DFT results

Task: estimate the GGA-PBEsol result for the (110) surface of MgNi2Al (P4/mmm) (4.1 Å film).
Answer: surface energy 1.61 J/m²

Q: What does GGA-PBEsol give for a neutral vanadium monovacancy in Mg₂InVO₆ (R3, rhombohedral) (vs. pure elements, 40 atoms/cell)?
A: The defect formation energy is 15.37 eV.

Q: What does r²SCAN give for HfAuCu₄ (F-43m, cubic)?
A: The calculated band gap is 0.00 eV.

Q: What does optPBE-vdW give for a neutral interstitial nitrogen atom in Y₄PdGa₁₂ (Im-3m, cubic) (vs. pure elements, 34 atoms/cell) (remark: doubtful: it includes the strain energy of another functional's geometry)?
A: The defect formation energy is 0.63 eV.

Q: What does TASK give for In2S3 (Cc)?
A: The calculated band gap is 3.02 eV.
When In2S3 (β, I41/amd) is measured, the band gap is 2.1 eV (indirect).

Task: estimate the r²SCAN result for La4SbSe3 (Pmmm).
Answer: volume 30.2 Å³ per atom

Q: What does r2SCAN+SOC give for the (100) facet of SrRuPF (P4/nmm, tetragonal) (8.0 Å slab)?
A: The density of states within about 0.2 eV of the Fermi level is 0.306 states/eV per atom.

Task: estimate the HSE result for an aluminum-for-magnesium substitution in MgYCu (Pbcm, orthorhombic) (1 out of 8).
Answer: substitution energy -0.70 eV

Q: What does optB86b-vdW give for a nanosheet of tin sesquioxide (R-3, rhombohedral) (1 monolayer)?
A: The electron affinity is 2.75 eV.

Q: What does r²SCAN give for the (010) facet of copper indium sulfide (Pna2₁, orthorhombic) (11.6 Å slab)?
A: The calculated smallest direct gap is 0.847 eV.
Experiment gives bulk CuInS2 (I-42d) a band gap of 1.53 eV (bulk).

Q: What does HSE give for a (100) film of MoB (about 8 Å thick, with W for the outermost Mo)?
A: The density of states within about 0.2 eV of the Fermi level is 0.391 states/eV per atom.

Q: What does r2SCAN+D3(BJ) give for a neutral niobium monovacancy in NbSiSe (P4/nmm, tetragonal) (vs. pure elements, 48 atoms/cell)?
A: The defect formation energy is 2.72 eV.

Q: What does rev-vdW-DF2 give for Sc₃IrRh₂Sn₃ (P-62m, hexagonal)?
A: The density of states within about 0.2 eV of the Fermi level is 0.665 states/eV per atom.

Q: What does HSE give for a (110) film of YMnAu4 (about 8 Å thick, with Pd for the outermost Au)?
A: The density of states within about 0.2 eV of the Fermi level is 0.348 states/eV per atom, the spin polarisation near the Fermi level is -14.14 % and the largest spin moment on one atom is 4.562 μB.

Task: estimate the r2SCAN+SOC result for the (11-20) facet of TaWMo₂C₄ (P3m1, trigonal) (7.3 Å slab).
Answer: work function 4.34 eV

Task: estimate the GGA-PBEsol result for SnPtS₂Te₂ (Imm2, orthorhombic).
Answer: bulk modulus 32 GPa

Q: What does MS0 give for Sr₃IrO₆ (C2/m, monoclinic)?
A: The net moment is 0.30 μB per atom.

Q: What does r²SCAN give for a neutral tellurium monovacancy (next to 2 Hg and 2 Zn) in Hg₃Zn₃Se₄Te₂ (Cm, monoclinic) (periodic cell with 36 atoms)?
A: The calculated widest gap near the Fermi level is 1.067 eV and the calculated gap between filled and empty levels is 1.067 eV.

Task: estimate the HSE result for a neutral Mg vacancy in MgCdZn2Te4 (R3m) (32-atom cell, from the pure elements) (remark: doubtful: it includes the strain energy of another functional's geometry).
Answer: defect formation energy 4.25 eV

Task: estimate the LAK result for a tin-for-aluminum substitution in BeAl₂SiN₄ (I-42m, tetragonal) (1 out of 16) (remark: doubtful: it includes the strain energy of another functional's geometry).
Answer: substitution energy 6.87 eV

Q: What does HSE give for the (110) surface of Gd2AgZn (P4/mmm) (5.1 Å film)?
A: The density of states within about 0.2 eV of the Fermi level is 0.686 states/eV per atom, the spin polarisation near the Fermi level is 38.67 % and the largest spin moment on one atom is 7.461 μB.

Q: What does r²SCAN give for the (11-20) facet of MgNi₄P₂ (R-3m, rhombohedral) (3.8 Å slab)?
A: The calculated band gap is 0.00 eV.

Task: estimate the r²SCAN result for a cadmium-for-palladium substitution in SrPd₂GeP (I4mm, tetragonal) (1 out of 10).
Answer: substitution energy 1.00 eV

Task: estimate the HSE result for a rhodium-for-cobalt substitution in Nb₃Co (Pm-3n, cubic) (1 out of 8).
Answer: substitution energy -2.02 eV

Q: What does GGA-PBEsol give for the (001) surface of KNaZnO2 (C2/c) (4.4 Å film)?
A: The ionization potential is 3.74 eV.

Task: estimate the BEEF-vdW result for a substitutional antimony impurity in aluminum (I4/mmm, tetragonal) (1 out of 36).
Answer: density of states within about 0.4 eV of the Fermi level 0.399 states/eV per atom

Q: What does HISS give for the (110) facet of LaZnAl (Pnma, orthorhombic) (7.9 Å slab)?
A: The calculated band gap is 0.00 eV.

Q: What does GGA-PBEsol give for a (100) film of PtB (about 8 Å thick, with Ni for the outermost Pt)?
A: The mean distance to the nearest neighbour is 1.857 Å, the height between the outermost atoms is 5.213 Å and the distance from a replaced site to the nearest atom of the rest of the film is 1.955 Å.

Q: What does r²SCAN give for the (100) surface of HfAu4Ga (Cmmm) (7.3 Å film)?
A: The density of states within about 0.2 eV of the Fermi level is 0.439 states/eV per atom.

Task: estimate the r²SCAN result for Nb₂Ni (C2/m, monoclinic).
Answer: volume 15.4 Å³ per atom

Task: estimate the HSE result for MgAgSn (I4/mmm, tetragonal).
Answer: density of states within about 0.4 eV of the Fermi level 0.303 states/eV per atom

Q: What does HSE give for the (10-10) facet of Co₂NiGa₃ (P-3m1, trigonal) (7.0 Å slab) (remark: doubtful: it includes the strain energy of another functional's geometry)?
A: The surface energy is 1.61 J/m².